Computed values

With G₀W₀@r²SCAN + r²SCAN relaxation energies, we obtain for a N-on-O substitution (N_O) in ferroelectric orthorhombic hafnia (4a site, nearest neighbours 3 Hf + 1 O, d_avg = 2.21 Å) (remark: a charge may not be stable; an unsure finite-size correction; the carriers may be the host's own; the host's gap may be too narrow; not converged with the cell's size; not checked against measurements) a (+5/+4) defect level above the top of the valence band of 0.09 eV.
In experiments on SiC (4H, P63mc), the defect level below the conduction band is 0.74 eV (for Cr, donor, deeper level) and the defect level below the conduction band is 0.15 eV (for Cr, donor). Calculations on a Cr-on-C substitution (Cr_C) in 3C-silicon carbide in F-43m with r²SCAN with HSE06 band edges (remark: less sure for a partly filled d or f shell; this method missed its lab check) yield a (+2/+1) defect level above the top of the valence band of 0.76 eV, a (+2/+1) defect level below the bottom of the conduction band of 1.47 eV, a (+1/0) defect level above the top of the valence band of 2.14 eV and a (+1/0) defect level below the bottom of the conduction band of 0.09 eV.
With r2SCAN, we obtain for the F–vacancy complex (F_O–V_O) in monoclinic zirconium dioxide (most favourable atomic arrangement for each defect charge) (remark: its two charges lie on unlike sites or axes; not checked against measurements) a (+1/0) defect level above the top of the valence band of 3.88 eV, a pressure derivative of the (+1/0) level position above the valence-band maximum of 10 meV/GPa and a pressure dependence of the (+1/0) level depth below EC, d(EC − ET)/dP of -9 meV/GPa.